{"compound": "solid Ta(C2H6Te)Cl5 (C2H6Te has SMILES C[Te]C)", "system": "molecular crystal, space group Cmc21, 2 formula units per primitive cell", "method": "rev-vdW-DF2", "d_avg(Ta–Cl) [Å]": 2.336, "d_avg(Ta–Te) [Å]": 3.002, "closest approach of chlorine and hydrogen atoms in different molecules [Å]": 2.83, "closest intermolecular Cl···Cl contact [Å]": 3.51, "closest approach of tellurium and chlorine atoms in different molecules [Å]": 3.87}
{"compound": "solid Ta2(NEt2)4Cl6", "system": "molecular crystal, space group P-1, 2 formula units per primitive cell", "method": "rev-vdW-DF2", "d_avg(Ta–Cl) [Å]": 2.503, "d_avg(Ta–N) [Å]": 1.958, "closest approach of chlorine and hydrogen atoms in different molecules [Å]": 2.75, "closest intermolecular H···H contact [Å]": 2.15, "closest approach of chlorine and carbon atoms in different molecules [Å]": 3.51}